Computed values

Within r2SCAN+rVV10, orthorhombic La$_{3}$Mg$_{7}$In$_{4}$ (space group Immm) is found to have a computed bandgap energy of 0.00 eV.
RuSi2 (space group Cmce) was studied in PBEsol, where its computed bandgap energy equals 0.53 eV.
Within HSE06, orthorhombic BaGa$_{2}$As$_{2}$O$_{7}$ (space group Pnma) is found to have a computed bandgap energy of 4.65 eV.
hexagonal ErCl$_{3}$ (space group P6$_{3}$/mmc) was studied in r2SCAN+rVV10 (remark: 4f levels left out), where its computed bandgap energy equals 3.75 eV.